Simulation summary

| formula | case | method | remark | result |
|---|---|---|---|---|
| bare TiN(100) surface | reaction Ru(PhEt)(Et-chd) → Ru(PhEt)* + Et-chd* (Ru(PhEt)(Et-chd) = (1-ethyl-1,4-cyclohexadiene)(ethylbenzene)ruthenium) at a full inhibitor layer of trimethoxy(propyl)silane (bound by Si(nPr)(OMe)3 → SiC5H13O2* + CH3O*; 1.7 per nm²), 10 Pa gas pressure, 1.78 nm² cell | transition-state theory on rev-vdW-DF2//r2SCAN+rVV10 | not checked against measurements; from a constrained structure, not a true saddle; its electronic state is in doubt; the final products' energy is unknown; with estimated vibrations | log₁₀ of the net reaction rate per surface site (s⁻¹) at 150 °C, side reactions ignored -50.1; log₁₀ of the net reaction rate per surface site (s⁻¹) at 250 °C, side reactions ignored -40.8; log₁₀ of the net reaction rate per surface site (s⁻¹) at 350 °C, side reactions ignored -34.4 |
| W(110) (clean surface) | (cyclopentadienyl)tris(dimethylamido)hafnium adsorbed on a full inhibitor layer of 1,3-dimethylimidazol-2-ylidene (bound by IMe → C5H7N2* + ½ H2; 3.4 per nm²), less one molecule per cell,, surface cell area 1.48 nm² | r2SCAN+rVV10 | not checked against measurements | ΔE_ads for the molecularly adsorbed state (negative = stable) -1.02 eV |